First-principles data

Calculations on a Hf–La defect pair (Hf_Zr–La_Zr) in monoclinic ZrO2 in P21/c, monoclinic (charge 0, spin 1/2, about C1 symmetry, nucleus: Zr with 7 O at 2.03 to 2.33 Å, 3.9 Å from the atom with the most spin) with PBEsol on HSE06 geometries (remark: a lower, rearranged state exists; the isotropic part is numerically unsure by about 3 MHz; the isotropic part lacks core polarization) yield a ⁹¹Zr isotropic hyperfine coupling constant of -1.81 MHz.